{"formula": "SiBrI3 adsorbed on Si-terminated ZrSi2(021) (axes c < a < b)", "xc": "r2SCAN+rVV10//rev-vdW-DF2", "remark": "the same calculation in rev-vdW-DF2 missed its lab check on binding energies; an adsorbed state has a lower form, perhaps behind a barrier; some starts fell apart, so it may be short-lived", "adsorption Gibbs free energy ΔG_ads(T, p) at T = 200 °C and p = 10 Pa, harmonic approximation [eV]": 0.58, "adsorption Gibbs free energy ΔG_ads(T, p) at T = 300 °C and p = 10 Pa, harmonic approximation [eV]": 0.83, "adsorption Gibbs free energy ΔG_ads(T, p) at T = 400 °C and p = 10 Pa, harmonic approximation [eV]": 1.08}
{"formula": "the aqueous cleavage of the Si-N bond of Si(OSiH3)2(NH2)-NHSiH3 (a cluster model of silicon oxynitride) by H2F3⁻", "case": "3 further explicit waters, etchant at 1 mol/L, associative path", "xc": "ωB97M-V/C-PCM//B3LYP-D4", "remark": "this method missed its lab check; in ωB97M-V/SMD it lies below a neighboring minimum, so is no barrier from that side", "ΔG of TS2 vs. separated reactants (H transfer, 25 °C) [kJ mol⁻¹]": 2.3}
{"formula": "gaseous GeMe2(OH)2", "case": "name: dihydroxydimethylgermane", "xc": "binary-encounter-Bethe (BEB) theory on G0W0 levels//ωB97X-D3(BJ)", "remark": "not checked against measurements", "electron-impact TICS at 100 eV [Å²]": 13.2, "electron-impact TICS at 200 eV [Å²]": 10.7, "electron-impact TICS at 500 eV [Å²]": 6.36, "electron-impact TICS at 1000 eV [Å²]": 3.87}
{"formula": "a shorted capacitor of polar (Pca21) Hf0.5Zr0.5O2 (001) between Mo(110) electrodes", "case": "8 cation planes thick, ordered alloy, bcc Mo strained to fit the film, abrupt single-domain model, polarization counted from cubic fluorite, with Zr in place of all the outermost cations at its top interface, polarized away from the top interface, planes counted from the interface that the polarization points away from", "xc": "r2SCAN+rVV10", "remark": "not checked against measurements", "N(E_F) in cation plane 7 [per eV per cation]": 0.0071, "N(E_F) in cation plane 8 [per eV per cation]": 0.14}
{"formula": "layered hexagonal (held flat) AlN with C on 2.08% of the anion sites and O on 2.08% of the anion sites", "case": "Al48CN46O supercell, zero stress", "xc": "PBEsol", "remark": "not checked against measurements", "cell length a [Å]": 3.300, "cell parameter c [Å]": 4.164}
{"formula": "Zr substituting for one Ti atom at a depth of 4.2 Å in Al-terminated γ-TiAl(110)", "case": "indices in the basis of the four-atom cell's lattice vectors", "xc": "rev-vdW-DF2", "Zr height above the topmost atoms of the clean surface [Å]": -4.11, "deviation of the zirconium atom from the regular lattice position [Å]": 0.04, "closest zirconium–titanium contact distance [Å]": 2.85, "closest zirconium–aluminum contact distance [Å]": 2.88, "Bader net atomic charge Q(Zr) [e]": 0.47, "greatest distance moved by a host atom [Å]": 0.12}
{"formula": "Si-doped 2H-WSe2 (P63/mmc) with 2.08% of Se sites substituted (6.7×10²⁰ cm⁻³)", "case": "periodically doped bulk layered solid, neutral dopants, cell held at the pristine r2SCAN+rVV10 size and shape, no spin-orbit interaction", "xc": "TASK on r2SCAN+rVV10 geometries", "remark": "not checked against measurements; other states lie between the host-like edges", "theoretical occupied–unoccupied gap of the doped cell on the sampled k-grid [eV]": 0.806}
{"formula": "Al2Sc", "sg": "Fd-3m, cubic", "case": "substrate-free layer, 0.69 nm thick, parallel to the (100) plane, 7 layers, Al on both surfaces, 300 K, current ∥ more conductive in-plane <110>", "xc": "r2SCAN", "remark": "not checked against measurements; the relaxation wasn't fully converged; magnetic here, unlike the bulk, perhaps spuriously; functionals differ widely on its moments", "ballistic conductance per unit width at E − E_F = -0.2 eV [G₀/nm]": 3.83, "ballistic conductance per unit width at E − E_F = -0.1 eV [G₀/nm]": 4.27, "ballistic conductance per unit width at E − E_F = +0.1 eV [G₀/nm]": 2.42, "ballistic conductance per unit width at E − E_F = +0.2 eV [G₀/nm]": 2.42}
{"formula": "Mo(110)/m-HfO2(010)/Mo(110) stack with 5.6 extra O atoms per nm²", "case": "Mo atom (bonded to 1 O at 2.15 Å and 10 Mo at 2.56 to 3.19 Å; 2.2 Å from the defect's centre; in the electrode's outer plane) at an O vacancy (1.7 Å into the monoclinic HfO2(010) from the electrode's outer plane) in a stack", "xc": "PBEsol ΔSCF on r2SCAN geometries", "remark": "atoms' shifts narrowly missed their lab check; one small model of the interface", "Mo 3d core-level shift relative to the same atom in the defect-free structure [eV]": -0.30, "initial-state term of ΔE_B(Mo 3d) relative to the same atom in the defect-free model [eV]": -0.33, "Mo 3d chemical shift due to final-state effects, relative to the same atom in the defect-free system [eV]": 0.03}
{"formula": "YAl3N4", "sg": "Cm, monoclinic", "case": "cerium substituting for aluminum, chemically ordered alloy, 2a site, 4 N neighbors, mean bond length 1.96 Å", "xc": "DD-RSH-CAM", "remark": "not checked against measurements", "highest stable charge state [e]": 1}
{"formula": "the transition state of the gas-phase insertion MoH2(EtCp)2 + SiH2 → MoH(EtCp)2(SiH3)", "case": "singlet path, step 1 of 2", "xc": "ωB97X-D3(BJ)", "r(Mo–H) of the scissile bond [Å]": 1.73, "Mayer bond order of the Mo–H bond broken in the reaction": 0.53, "r(Mo–Si) for the bond made in the reaction [Å]": 3.37, "Mo-Si Mayer bond order (bond formed by the reaction)": 0.35, "r(Si–H) for the bond made in the reaction [Å]": 1.65, "Si-H Mayer bond order (bond formed by the reaction)": 0.42}
{"formula": "periclase (magnesium oxide)", "case": "iron substituting for magnesium, charge -1, spin 3/2, about D2h symmetry, nucleus: Fe with 6 O at 2.22 to 2.23 Å, part of the defect and with the most spin", "xc": "r2SCAN on HSE06 geometries", "∫(ρ↑ − ρ↓) dV over the atom's Voronoi cell [electrons]": 2.836}
{"formula": "substitutional S on the Ti site 1.3 Å below the Si-terminated C49-TiSi2(021) surface", "case": "a shortest, c intermediate, b longest axis, S relaxes off-site", "xc": "RPBE on rescaled rev-vdW-DF2 geometries", "remark": "the same calculation in rev-vdW-DF2 missed its lab check on pure metals; the real surface would probably be partly covered by its own adatoms; metastable, as the impurity lies lower away from the site", "ΔE for host + H2S(g) → host with S replacing one Ti + H2(g) + Ti(s) [eV]": 2.35}
{"formula": "SrO-terminated tetragonal SrTiO3(001), initially clean, with 14.9 HCl nm⁻² adsorbed", "case": "surface unit cell of 1.21 nm²", "xc": "HSE06//r2SCAN+rVV10", "remark": "a lower structure may exist; a rebuilt layer, which a real surface needn't reach", "valence band maximum of the slab's upper half relative to vacuum [eV]": -8.17, "lowest empty level of the top half of the slab, measured from vacuum [eV]": -4.83}
{"formula": "HfB2 (hafnium diboride)", "sg": "P6/mmm, hexagonal", "case": "manganese substituting for boron", "xc": "r2SCAN", "remark": "not checked against measurements; may not be converged with the cell's size", "defect formation energy of dissolved Mn, chemical potentials fixed by bulk Mn and bulk B [eV]": 5.13}
{"formula": "BN (boron nitride)", "sg": "P63/mmc, hexagonal", "case": "layered hexagonal structure, (0001)[2-1-10] shear, other stresses relaxed", "xc": "r2SCAN+rVV10", "gap between the layers (at 0% shear strain) [Å]": 3.263, "gap between the layers (at 1.4% shear strain) [Å]": 3.263, "gap between the layers (at 3.5% shear strain) [Å]": 3.267, "gap between the layers (at 7% shear strain) [Å]": 3.275, "gap between the layers (at 8.8% shear strain) [Å]": 3.281, "gap between the layers (at 10.5% shear strain) [Å]": 3.287}
{"formula": "ZB indium phosphide", "case": "phosphorus-on-indium antisite defect neighboring a phosphorus-on-indium antisite defect, lowest-energy configuration for each charge state", "xc": "r2SCAN", "E(+2/0) - E_VBM [eV]": 0.87, "pressure dependence of the (+2/0) level above E_V, d(E_T − E_V)/dP [meV/GPa]": 8, "rate of change with pressure of E_C − E_T for the (+2/0) level [meV/GPa]": 77}
{"formula": "the reaction MoOBr* → MoBr* + O* on Si-terminated hexagonal MoSi2(10-11)", "xc": "rev-vdW-DF2", "stretched Mo-O bond length in the TS geometry (bond breaking) [Å]": 2.73, "magnitude of the imaginary frequency at the transition state in the rigid-slab approximation [cm^-1]": 130, "transition-state net Bader charge of the adsorbate [e]": -1.45, "ZPE correction to E_a,fwd [eV]": -0.02}
{"formula": "amorphous In-Ga-Zn oxide (In:Ga:Zn = 4:1:1)", "case": "In atom (bonded to 5 O; to 4 O without the defect; 2.70 Å from the defect) at an O vacancy holding two H (charge +2; as one H on metal and a hydroxyl; the missing O was bonded to 4 In; nearest metals In at 2.1 Å, In at 2.3 Å, In at 2.5 Å, In at 2.6 Å and Ga at 3.3 Å)", "xc": "HSE06 on r2SCAN geometries", "remark": "such values missed their lab check, which had only other elements; a learned potential made the glass; the sign means little, as η is near 1", "¹¹⁵In NMR quadrupolar coupling parameter C_Q [MHz]": 292}
{"formula": "ferroelectric o-phase (Pca21) Hf0.5Zr0.5O2 (001) layer between two grounded N-terminated TiN (111) contacts", "case": "8 cation planes thick, ordered alloy, rock-salt TiN strained to fit the film, abrupt single-domain model, polarization counted from cubic fluorite, with 1/2 O removed for each outermost cation at its top interface, polarized away from the top interface, planes counted from the interface that the polarization points away from", "xc": "r2SCAN+rVV10", "remark": "not checked against measurements", "out-of-plane polar offset Δz(cation–anion) at cation plane 2 [Å]": 0.36, "out-of-plane polar offset Δz(cation–anion) at cation plane 3 [Å]": 0.37, "out-of-plane polar offset Δz(cation–anion) at cation plane 4 [Å]": 0.38, "out-of-plane polar offset Δz(cation–anion) at cation plane 5 [Å]": 0.38, "out-of-plane polar offset Δz(cation–anion) at cation plane 6 [Å]": 0.40, "out-of-plane polar offset Δz(cation–anion) at cation plane 7 [Å]": 0.41}
{"formula": "CH3CH2I* → CH2CH2I* + H* on Cp-precovered Mo(110) (2.3 Cp/nm²)", "case": "1.75 nm² surface supercell", "xc": "RPBE//rev-vdW-DF2", "remark": "any barrier to entering the layer is left out; the saddle is mainly another motion than the bond's breaking; further bonds break past the saddle", "transition-state energy referenced to the vapour-phase reactant [eV]": 0.07}
{"formula": "P42/nmc-phase HfO2 whose cation sites are 18.8% Pr and whose O sites are 4.69% vacant, the vacancies compensating the dopant", "case": "cell and ions relaxed to zero stress, single Hf26Pr6O61 SQS cell", "xc": "LDA", "remark": "the same calculation in r2SCAN+rVV10 missed its lab check; the tetragonal cell is distorted, and is tetragonal only on average; nearer to cubic than to tetragonal", "mean static relative permittivity at constant strain": 28.4, "lowest principal static dielectric constant at constant strain": 24.1, "second-largest principal static permittivity at constant strain": 28.0, "highest principal static relative permittivity at constant strain": 33.1}
{"formula": "hydroxylated monoclinic ZrO2(-111), with 4.5 bridging OH per nm²", "case": "N atom (bonded to H, C and Si, and to Zr of the surface) of intact adsorbed SiH2(NHtBu)2, coverage 0.75 per nm²", "xc": "r2SCAN ΔSCF on r2SCAN+rVV10 geometries", "remark": "its lab check passed, but had no case like this; a bond of the surface opens", "N 1s core ionization energy (relative to the vacuum level of the surface with no adsorbate, calibrated using one experimental peak) [eV]": 402.99}
{"formula": "hydroxylated (101) face of α-cristobalite SiO2 with 4.9 OH nm⁻² present as single silanols", "case": "band of the rock of CH3 bonded to C (the 3rd highest in wavenumber of 5 such; one mode per cell) at the reacting site after the step O-HfCl3* + tBuOH → O-HfCl2(OtBu)* + HCl (earlier: HfCl4 binds at O-H and loses Cl as HCl), 1.6 nm² supercell", "xc": "PBEsol", "remark": "not checked against measurements; the product may have lower forms", "IR intensity per cell with the field normal to the surface [km/mol]": 0.0}